Simulation summary

Task: estimate the optB88-vdW//rev-vdW-DF2 result for RuCp2 adsorbed on Al-terminated RuAl(100) precovered with 16.1 H per nm² (supercell area of 1.61 nm²) (remark: the same calculation in rev-vdW-DF2 missed its lab check on clean surfaces; it binds differently on the clean surface).
Answer: adsorption energy difference from the bare surface (positive if weaker) -1.26 eV

Task: estimate the RPBE//rev-vdW-DF2 result for MoBr4 adsorbed on Si-terminated tetragonal MoSi2(112) precovered with 6.5 Br per nm² (1.24 nm² cell) (remark: the same calculation in rev-vdW-DF2 missed its lab check on clean surfaces; the surface itself rearranges; it may split as it lands; the layer has a lower arrangement that the search missed; it binds differently on the clean surface).
Answer: adsorption energy difference from the bare surface (positive if weaker) 1.63 eV

Task: estimate the r²SCAN+rVV10//rev-vdW-DF2 result for CH3O adsorbed on Ru(0001) precovered with 1.3 dmbd per nm² (1.59 nm² cell, dmbd: 2,3-dimethylbutadiene) (remark: the same calculation in rev-vdW-DF2 missed its lab check on clean surfaces; the clean surface's cell may differ in width).
Answer: adsorption energy difference from the bare surface (positive if weaker) 0.15 eV

Task: estimate the r²SCAN+rVV10//rev-vdW-DF2 result for COOH coadsorbed with acac on Mo(321) (acac preadsorbed at 1.8 nm⁻²) (1.67 nm² cell, acac: acetylacetonate) (remark: the same calculation in rev-vdW-DF2 missed its lab check on clean surfaces; the layer has a lower arrangement that the search missed; the clean surface's cell may differ in width).
Answer: adsorption energy difference from the bare surface (positive if weaker) -0.08 eV

Task: estimate the optB88-vdW//rev-vdW-DF2 result for SiH3CH3 adsorbed on Ni-terminated δ-Ni2Si(100) (axes b < a < c) precovered with 7.6 CH3 per nm² (1.05 nm² cell) (remark: the same calculation in rev-vdW-DF2 missed its lab check on clean surfaces; it may split as it lands; it binds differently on the clean surface).
Answer: adsorption energy difference from the bare surface (positive if weaker) 1.34 eV

Task: estimate the optB88-vdW//rev-vdW-DF2 result for CH3O/Rh(211) with 1.7 EtCp nm⁻² preadsorbed (supercell area of 1.78 nm²) (remark: the same calculation in rev-vdW-DF2 missed its lab check on clean surfaces; the clean surface's cell may differ in width).
Answer: adsorption energy difference from the bare surface (positive if weaker) -0.01 eV

Task: estimate the RPBE//rev-vdW-DF2 result for SiHI2 adsorbed on Co/Si-terminated CoSi(100) precovered with 1.3 iPr-amd per nm² (1.56 nm² cell, iPr-amd: N,N'-diisopropylacetamidinate) (remark: the same calculation in rev-vdW-DF2 missed its lab check on clean surfaces; a bond is so stretched that an adsorbate may be little more than its pieces; the clean surface's cell may differ in width).
Answer: adsorption energy difference from the bare surface (positive if weaker) 0.77 eV

Q: What does optB88-vdW//rev-vdW-DF2 give for N2O adsorbed on Ir(111) already carrying 2.9 CH2CHCH2 adsorbates per square nanometre (supercell area of 1.03 nm²) (remark: the same calculation in rev-vdW-DF2 missed its lab check on clean surfaces)?
A: The adsorption energy difference from the bare surface (positive if weaker) is -0.40 eV.

Task: estimate the optB88-vdW//rev-vdW-DF2 result for SiH3CH3 adsorbed on Si-terminated NbSi2(10-12) precovered with 6.5 Br per nm² (supercell area of 1.53 nm²) (remark: the same calculation in rev-vdW-DF2 missed its lab check on clean surfaces; the surface itself rearranges; an adsorbed state may be short-lived; it binds differently on the clean surface).
Answer: adsorption energy difference from the bare surface (positive if weaker) 0.33 eV

Q: What does r²SCAN+rVV10//rev-vdW-DF2 give for Ta(CH3)3Cl2 adsorbed on Al-terminated Al3Ta(110) precovered with 17.9 Ta per nm² (1.4 nm² cell) (remark: the same calculation in rev-vdW-DF2 missed its lab check on clean surfaces; it may split as it lands; it binds differently on the clean surface)?
A: The adsorption energy difference from the bare surface (positive if weaker) is -5.74 eV.

Task: estimate the rev-vdW-DF2 result for Ni(CH2CHCH2)Cp adsorbed on Si-terminated NiSi2(111) precovered with 15.6 Ni per nm² (1.15 nm² cell) (remark: this method missed its lab check on clean surfaces; it binds differently on the clean surface).
Answer: adsorption energy difference from the bare surface (positive if weaker) -0.75 eV

Q: What does optB88-vdW//rev-vdW-DF2 give for SiH3N(CH3)2 on the Si-terminated IrSi(011) surface (axes b < a < c) with a precoverage of 7.6 Si per nm² (supercell area of 1.57 nm²) (remark: the same calculation in rev-vdW-DF2 missed its lab check on clean surfaces; a pose with a barely broken bond is lower; an adsorbed state may be short-lived; it may split as it lands)?
A: The adsorption energy difference from the bare surface (positive if weaker) is 0.47 eV.

Q: What does optB88-vdW//rev-vdW-DF2 give for AlH(CH3) on Al/Ir-terminated IrAl(110) with 9.8 preadsorbed F atoms/nm² (supercell area of 1.02 nm²) (remark: the same calculation in rev-vdW-DF2 missed its lab check on clean surfaces; the surface itself rearranges; the layer rearranges into a higher form than its reference, and a lower one may exist; a bond is so stretched that an adsorbate may be little more than its pieces; the layer has a lower arrangement that the search missed; the search may have missed a lower arrangement of the layer; may include a further rebuilding of the surface)?
A: The adsorption energy difference from the bare surface (positive if weaker) is -1.28 eV.

Task: estimate the rev-vdW-DF2 result for Al(CH3)3 adsorbed on Al/Ni-terminated NiAl(110) precovered with 1.2 iPr-dad per nm² (1.64 nm² cell, iPr-dad: 1,4-diisopropyl-1,4-diazabutadiene) (remark: this method missed its lab check on clean surfaces; the clean surface's cell may differ in width).
Answer: adsorption energy difference from the bare surface (positive if weaker) -0.11 eV

Task: estimate the r²SCAN+rVV10//rev-vdW-DF2 result for Si2Cl6 adsorbed on Si-terminated CoSi2(111) precovered with 3.4 (Cp) per nm² (1.49 nm² cell) (remark: the same calculation in rev-vdW-DF2 missed its lab check on clean surfaces; the search may have missed a lower arrangement of the layer; the clean surface's cell may differ in width).
Answer: adsorption energy difference from the bare surface (positive if weaker) -0.11 eV

Q: What does r²SCAN+rVV10//rev-vdW-DF2 give for Si2Cl6 adsorbed on Ni/Si-terminated NiSi(111) precovered with 1.3 iPr-amd per nm² (1.54 nm² cell, iPr-amd: N,N'-diisopropylacetamidinate) (remark: the same calculation in rev-vdW-DF2 missed its lab check on clean surfaces; the clean surface's cell may differ in width)?
A: The adsorption energy difference from the bare surface (positive if weaker) is -0.06 eV.